amorphous InGaZnO4 of low density (5.24 g/cm³), Ga atom (neighbours O at 1.82, 1.83 and 1.86 Å; H at 1.62 Å; nearest metal Ga at 3.06 Å; 1.62 Å from the defect) at an O vacancy holding two H (charge +2; as one H on metal and a hydroxyl; the missing O was bonded to 2 In and 1 Ga; nearest metals Ga at 1.8 Å, In at 2.3 Å, In at 2.4 Å, Ga at 3.2 Å and In at 3.4 Å) by HSE06 on r²SCAN geometries (remark: such values missed their lab check; a learned potential made the glass) -> nuclear quadrupole coupling constant C_Q of ⁷¹Ga 10.7 MHz, asymmetry ηQ of the quadrupole coupling tensor 0.85